{"compound": "Hg6Tl", "space_group": "P4/mmm", "system": "(112) surface", "method": "r2SCAN", "surface energy [J/m²]": 0.23}
{"compound": "hexagonal As3Ca2Pd6 (11-20)", "space_group": "P-62m, no. 189", "method": "r2SCAN", "surface energy [J/m²]": 1.07}